crystal  system  method  remark  result
amorphous indium gallium zinc oxide with an atomic ratio of In:Ga:Zn = 1:1:2  In atom (neighbours O at 2.04, 2.10, 2.10, 2.25 and 2.37 Å; nearest metal Ga at 2.97 Å; 2.33 Å from the defect) at an O vacancy (charge +1; the missing O was bonded to 1 In and 2 Ga; nearest metals Ga at 1.8 Å, Ga at 1.8 Å, In at 2.3 Å, Zn at 3.1 Å and Ga at 3.4 Å)  r2SCAN  a learned potential made the glass; this form is never the stable one in HSE06  local s spin magnetization inside the PAW sphere -0.001 electrons; atomic p spin population (PAW sphere) 0.002 electrons; l = 2 spin population in the atom's PAW augmentation sphere 0.006 electrons
amorphous InGaZnO4 of low density (4.75 g/cm³)  H atom (neighbours In at 2.18 Å (which has 5 O); nearest O at 2.67 and 2.68 Å; H at 0.884 Å) at an O vacancy holding two H (charge +1; as H2; the missing O was bonded to 2 In, 1 Ga and 1 Zn; nearest metals Zn at 2.2 Å, Ga at 2.3 Å, In at 2.6 Å, In at 2.6 Å and Ga at 3.2 Å)  LAK on r²SCAN geometries  a learned potential made the glass; this form is never the stable one in HSE06  local s spin magnetization inside the PAW sphere 0.066 electrons
a-In-Zn-O (cation ratio In:Zn = 1:3)  Zn atom (neighbours O at 1.94, 2.00 and 2.00 Å; nearest metal Zn at 2.84 Å; 1.94 Å from the defect) with the most spin in its sphere at an O vacancy (charge +1; the missing O was bonded to 1 In and 3 Zn; nearest metals Zn at 1.9 Å, Zn at 2.0 Å, Zn at 2.1 Å, In at 2.2 Å and Zn at 3.1 Å)  r2SCAN  a learned potential made the glass; it may ionize in a larger cell; this form is never the stable one in HSE06  local s spin magnetization inside the PAW sphere 0.059 electrons; atomic p spin population (PAW sphere) 0.054 electrons; l = 2 spin population in the atom's PAW augmentation sphere -0.003 electrons
a-In-Zn-O (cation ratio In:Zn = 1:2)  Zn atom (neighbours O at 1.90, 1.92 and 1.95 Å; H at 1.78 Å; nearest metal Zn at 2.76 Å; 1.78 Å from the defect) at interstitial H (charge 0; as H on metal; nearest metals Zn at 1.7 Å, Zn at 1.8 Å, In at 2.8 Å, Zn at 2.9 Å and Zn at 3.3 Å)  HSE06 on r²SCAN geometries  a learned potential made the glass; the structure isn't a minimum in HSE06; this form is never the stable one in HSE06  local s spin magnetization inside the PAW sphere -0.007 electrons; atomic p spin population (PAW sphere) 0.012 electrons; l = 2 spin population in the atom's PAW augmentation sphere 0.040 electrons
amorphous indium gallium zinc oxide with an atomic ratio of In:Ga:Zn = 1:3:6  Ga atom (neighbours O at 1.83, 1.83 and 1.90 Å; nearest metal Zn at 2.79 Å; 1.55 Å from the defect) with the most spin in its sphere at an O vacancy (charge +1; the missing O was bonded to 1 Ga and 3 Zn; nearest metals Ga at 1.6 Å, Zn at 2.0 Å, Zn at 2.0 Å, Zn at 2.6 Å and Zn at 3.5 Å)  r2SCAN  a learned potential made the glass; this form is never the stable one in HSE06  local s spin magnetization inside the PAW sphere 0.086 electrons; atomic p spin population (PAW sphere) 0.112 electrons; l = 2 spin population in the atom's PAW augmentation sphere 0.008 electrons
a-Ga-Zn-O (cation ratio Ga:Zn = 1:5)  O atom (neighbours Ga at 1.83 Å (which has 3 O), Zn at 1.91 Å (4 O), Zn at 1.95 Å (4 O); 2.39 Å from the defect) at an O vacancy (charge +1; the missing O was bonded to 1 Ga and 3 Zn; nearest metals Ga at 1.7 Å, Zn at 1.8 Å, Zn at 2.8 Å, Zn at 2.8 Å and Zn at 3.1 Å)  HSE06 on r²SCAN geometries  a learned potential made the glass; this form is never the stable one in HSE06  local s spin magnetization inside the PAW sphere 0.006 electrons; atomic p spin population (PAW sphere) 0.050 electrons
amorphous In-Ga-Zn oxide (In:Ga:Zn = 1:3:2)  H atom (neighbours Ga at 1.55 Å (which has 3 O), Ga at 2.00 Å (4 O); nearest O at 2.24 and 2.72 Å) at an O vacancy holding one H (charge 0; as H on metal; the missing O was bonded to 3 Ga; nearest metals Ga at 1.9 Å, Ga at 1.9 Å, Ga at 2.5 Å, Ga at 3.3 Å and Ga at 3.3 Å)  r2SCAN  a learned potential made the glass; this form is never the stable one in HSE06  local s spin magnetization inside the PAW sphere 0.001 electrons
amorphous Ga-Zn oxide (Ga:Zn = 2:1)  O atom (neighbours Ga at 1.83 Å (which has 4 O), Ga at 1.86 Å (3 O), Zn at 2.07 Å (4 O); 2.73 Å from the defect) at an O vacancy (charge +1; the missing O was bonded to 3 Ga; nearest metals Ga at 1.6 Å, Ga at 1.9 Å, Ga at 2.2 Å, Zn at 3.4 Å and Ga at 3.5 Å)  HSE06 on r²SCAN geometries  a learned potential made the glass; this form is never the stable one in HSE06  local s spin magnetization inside the PAW sphere 0.004 electrons; atomic p spin population (PAW sphere) 0.053 electrons